At the LDA level, Ru₂Ir₃Zn (P4/mmm, tetragonal) shows a density of states within about 0.4 eV of the Fermi level of 0.783 states/eV per atom.

According to PBEsol, a neutral Zr vacancy in LaZrGe (I4/mmm) (30-atom cell) has a density of states within about 0.4 eV of the Fermi level of 1.132 states/eV per atom.

At the mBEEF level, Fe5Si2Ge (I4/mmm) shows a density of states within about 0.4 eV of the Fermi level of 0.345 states/eV per atom, a spin polarisation near the Fermi level of 80.01 % and a largest spin moment on one atom of 2.782 μB.

At the HSE12s level, a neutral v_Ta center (site 2 of 2) in TiAlTa₂C₄ (P2/m, monoclinic) (32 atoms/cell) shows a density of states within about 0.4 eV of the Fermi level of 0.167 states/eV per atom.

According to OFR2, a Nb_Ag center in hcp Ag (P6₃/mmc, hexagonal) (Nb doping level: 4.17%) has a density of states within about 0.4 eV of the Fermi level of 0.379 states/eV per atom.

At the PBEsol level, Ta substituting for Ti in TiNbAlC (P-3m1) (1 in 8) shows a density of states within about 0.4 eV of the Fermi level of 0.333 states/eV per atom.

At the BLYP level, HfBi₂ (P4/nmm, tetragonal) (remark: doubtful) shows a density of states within about 0.4 eV of the Fermi level of 0.371 states/eV per atom.

At the LDA level, TaWCr₄ (F4̄3m, cubic) shows a density of states within about 0.4 eV of the Fermi level of 1.279 states/eV per atom.

According to GFN1-xTB (tight binding), Nb3Mo9S6As2Se16 (P31m) (close pair) has a density of states within about 0.4 eV of the Fermi level of 0.526 states/eV per atom.

According to HSE06, BaCaBi (P4/nmm, tetragonal) has a density of states within about 0.4 eV of the Fermi level of 1.076 states/eV per atom, a shear modulus (Hill average) of 10.97 GPa, a Young's modulus (Hill average) of 28.16 GPa, an elastic constant C11 of 42.56 GPa, an elastic constant C12 of 16.71 GPa and an elastic constant C13 of 13.08 GPa.

According to HSE06, a Sr_Ca center in BaCaAu₂ (P4/mmm, tetragonal) (sublattice concentration 1/8) has a density of states within about 0.4 eV of the Fermi level of 0.578 states/eV per atom.

According to LDA, K2NiF4-type Sr₂CrO₄ has a density of states within about 0.4 eV of the Fermi level of 0.353 states/eV per atom, a spin polarisation near the Fermi level of 85.00 % and a largest spin moment on one atom of 1.649 μB.